Computed values

NaAg3Li4S4 (P-43m, no. 215) by SCAN (remark: doubtful: it includes the strain energy of another functional's geometry) -> formation energy referenced to the F-43m phases of NaLiS and AgLiS 2.858 meV atom⁻¹
NaAgLi2S2 (P-4m2, no. 115) by PBE+D3(BJ) -> formation energy referenced to the F-43m phases of NaLiS and AgLiS 6.087 meV atom⁻¹